Simulation summary

[transition-state theory on r2SCAN+rVV10] bare W(110), reaction imidazole → C3H3N2* + H* (by C-H scission), 1.13 nm² cell, gas at 10 Pa (remark: this method missed its lab check on sticking probabilities; a lower path may exist; assumes that the H is carried off): log10 of the net turnover frequency in s⁻¹ at 150 °C, neglecting competing reactions = 2.7, log10 of the net turnover frequency in s⁻¹ at 250 °C, neglecting competing reactions = 4.3, log10 of the net turnover frequency in s⁻¹ at 350 °C, neglecting competing reactions = 4.4, log10 of the net turnover frequency in s⁻¹ at 450 °C, neglecting competing reactions = 4.4
[transition-state theory on rev-vdW-DF2//r2SCAN+rVV10] a-Si3N4 surface bearing 4.3 NH2 groups and 4.3 NH groups per nm², reaction Mo(CO)6 → MoC6O6(NH2)* (in which the surface's Si-N bond parts, with what it took from the surface in brackets) at a full inhibitor layer of butanoic acid (bound by nPrCOOH + NH2* → C4H7O2* + NH3; 4.3 per nm²), 1.16 nm² cell, gas at 10 Pa (remark: not checked against measurements; an unconfirmed saddle; its edge-sharing tetrahedra may be unusually reactive; one patch of a glass that a learned potential made; the product can fall back, so it assumes a further step that takes 1 s; the slab has a lower form; with estimated vibrations): log10 of the net turnover frequency in s⁻¹ at 150 °C, neglecting competing reactions = -25.1, log10 of the net turnover frequency in s⁻¹ at 250 °C, neglecting competing reactions = -22.1, log10 of the net turnover frequency in s⁻¹ at 350 °C, neglecting competing reactions = -20.7
[transition-state theory on r2SCAN+rVV10] a-SiO2 (4.1 OH/nm²), reaction C4H11O3Si* + H* → Si(nBu)(OH)3 at a full inhibitor layer of butyltrihydroxysilane (bound by Si(nBu)(OH)3 + H* → SiC4H11O2* + H2O; 2.8 per nm²), 1.45 nm² cell (remark: this method missed its lab check on layers' densities and losses; a higher saddle may lie on the way; one patch of a glass that a learned potential made; the saddle covers only part of the step; the slab has a lower form): log10 of the net turnover frequency in s⁻¹ at 150 °C, neglecting competing reactions = -14.2, log10 of the net turnover frequency in s⁻¹ at 250 °C, neglecting competing reactions = -7.5, log10 of the net turnover frequency in s⁻¹ at 350 °C, neglecting competing reactions = -3.0, log10 of the net turnover frequency in s⁻¹ at 450 °C, neglecting competing reactions = 0.2
[transition-state theory on r2SCAN+rVV10] a-Ta2O5 (4.7 OH/nm²), reaction O-H* + HfCp(OMe)3 → O-Hf(OMe)3* + CpH (HfCp(OMe)3 = (cyclopentadienyl)trimethoxohafnium), 1.27 nm² cell, gas at 10 Pa (remark: this method missed its lab check on sticking probabilities; includes a rearrangement of the surface; one patch of a glass that a learned potential made; the slab has a lower form; with estimated vibrations): log10 of the net turnover frequency in s⁻¹ at 150 °C, neglecting competing reactions = 1.4, log10 of the net turnover frequency in s⁻¹ at 250 °C, neglecting competing reactions = 3.6, log10 of the net turnover frequency in s⁻¹ at 350 °C, neglecting competing reactions = 3.0, log10 of the net turnover frequency in s⁻¹ at 450 °C, neglecting competing reactions = 1.7
[transition-state theory on optB88-vdW//r2SCAN+rVV10] pristine Cu(111), reaction [C4H10O3P]* + MoO2Cl2 → Cl* + [C4H10O3P]MoO2Cl* at a full inhibitor layer of butylphosphonic acid (bound by BuPO3H2 → PC4H10O3* + ½ H2; 5.4 per nm²), less one molecule per cell,, 1.48 nm² cell, gas at 10 Pa (remark: not checked against measurements; from a constrained structure, not a true saddle; the product can fall back, so it assumes a further step that takes 1 s; the reference layer relaxed to a lower form; the top may be a constrained point on the way into the layer; with estimated vibrations): log10 of the net turnover frequency in s⁻¹ at 250 °C, neglecting competing reactions = -5.2, log10 of the net turnover frequency in s⁻¹ at 400 °C, neglecting competing reactions = -7.1, log10 of the net turnover frequency in s⁻¹ at 550 °C, neglecting competing reactions = -8.2
[transition-state theory on optB88-vdW//r2SCAN+rVV10] bare Ru(0001), reaction [C4H7O]* + Hf(NEtMe)4 → NEtMe* + [C4H7O]Hf(NEtMe)3* (Hf(NEtMe)4 = tetrakis(ethylmethylamido)hafnium) at a full inhibitor layer of butanal (bound by butanal → C4H7O* + ½ H2; 3.8 per nm²), less one molecule per cell,, 1.57 nm² cell, gas at 10 Pa (remark: not checked against measurements; the product can fall back, so it assumes a further step that takes 1 s; with estimated vibrations): log10 of the net turnover frequency in s⁻¹ at 150 °C, neglecting competing reactions = -3.8, log10 of the net turnover frequency in s⁻¹ at 250 °C, neglecting competing reactions = -4.6, log10 of the net turnover frequency in s⁻¹ at 350 °C, neglecting competing reactions = -6.8
[transition-state theory on HSE06-D3(BJ)//r2SCAN+rVV10] amorphous Al2O3 with 7.2 OH per nm², reaction [C5H7O2]* + Mo(cht)(CO)3 → [C5H7O2]Mo(cht)(CO)2* + CO (Mo(cht)(CO)3 = tricarbonyl(cycloheptatriene)molybdenum) at a full inhibitor layer of acetylacetone (enol) (bound by Hacac + OH* → C5H7O2* + H2O; 3.6 per nm²), 1.11 nm² cell, gas at 10 Pa (remark: not checked against measurements; an unconfirmed saddle; one patch of a glass that a learned potential made; the separated products may be too high; the slab has a lower form; with estimated vibrations): log10 of the net turnover frequency in s⁻¹ at 150 °C, neglecting competing reactions = -16.9, log10 of the net turnover frequency in s⁻¹ at 250 °C, neglecting competing reactions = -13.6, log10 of the net turnover frequency in s⁻¹ at 350 °C, neglecting competing reactions = -11.5
[transition-state theory on rev-vdW-DF2//r2SCAN+rVV10] a-TiO2 (4.1 OH/nm²), reaction SiMe3(NMe2) → SiC5H15N(H)* (in which the surface's O-H bond parts, with what it took from the surface in brackets; SiMe3(NMe2) = (dimethylamino)trimethylsilane), 1.46 nm² cell, gas at 10 Pa (remark: this method missed its lab check on sticking probabilities; no saddle was found; one patch of a glass that a learned potential made; the product can fall back, so it assumes a further step that takes 1 s): log10 of the net turnover frequency in s⁻¹ at 150 °C, neglecting competing reactions = 1.0, log10 of the net turnover frequency in s⁻¹ at 250 °C, neglecting competing reactions = -2.0, log10 of the net turnover frequency in s⁻¹ at 350 °C, neglecting competing reactions = -4.0, log10 of the net turnover frequency in s⁻¹ at 450 °C, neglecting competing reactions = -5.5
[transition-state theory on HSE06-D3(BJ)//r2SCAN+rVV10] a-HfO2 (6.7 OH/nm²), reaction HfCl4 → HfCl3* + Cl* at a full inhibitor layer of butanethiol (bound by BuSH + OH* → C4H9S* + H2O; 3.3 per nm²), less one molecule per cell,, 1.19 nm² cell, gas at 10 Pa (remark: not checked against measurements; one patch of a glass that a learned potential made; the product can fall back, so it assumes a further step that takes 1 s; with estimated vibrations): log10 of the net turnover frequency in s⁻¹ at 150 °C, neglecting competing reactions = -7.1, log10 of the net turnover frequency in s⁻¹ at 250 °C, neglecting competing reactions = -5.8, log10 of the net turnover frequency in s⁻¹ at 350 °C, neglecting competing reactions = -4.9
[transition-state theory on rev-vdW-DF2//r2SCAN+rVV10] bare Mo(110), reaction C4H10O3P* → C4H10O2P* + O* at a full inhibitor layer of butylphosphonic acid (bound by BuPO3H2 → PC4H10O3* + ½ H2; 5.9 per nm²), 1.54 nm² cell (remark: r2SCAN+rVV10 missed its lab check on layers' densities and losses; a structure isn't fully relaxed; faster ways of decomposing weren't searched; other bonds change too; the product can fall back, so it assumes a further step that takes 1 s; the products may lie far above their lowest places): log10 of the net turnover frequency in s⁻¹ at 150 °C, neglecting competing reactions = -3.6, log10 of the net turnover frequency in s⁻¹ at 250 °C, neglecting competing reactions = -0.7, log10 of the net turnover frequency in s⁻¹ at 350 °C, neglecting competing reactions = -0.3, log10 of the net turnover frequency in s⁻¹ at 450 °C, neglecting competing reactions = -0.3
[transition-state theory on HSE06-D3(BJ)//r2SCAN+rVV10] hydroxylated m-ZrO2(-111) with 4.5 bridging OH/nm², reaction O-H* + Hf(NMe2)4 → O-Hf(NMe2)3* + HNMe2 (Hf(NMe2)4 = tetrakis(dimethylamido)hafnium) at a full inhibitor layer of bis(dimethylamino)dimethylsilane (bound by SiMe2(NMe2)2 + H* → SiC4H12N* + C2H7N; 2.3 per nm²), 1.33 nm² cell, gas at 10 Pa (remark: not checked against measurements; from a constrained structure, not a true saddle; the final products' energy is unknown; the reference layer relaxed to a lower form; with estimated vibrations): log10 of the net turnover frequency in s⁻¹ at 150 °C, neglecting competing reactions = -65.0, log10 of the net turnover frequency in s⁻¹ at 250 °C, neglecting competing reactions = -54.2, log10 of the net turnover frequency in s⁻¹ at 350 °C, neglecting competing reactions = -46.8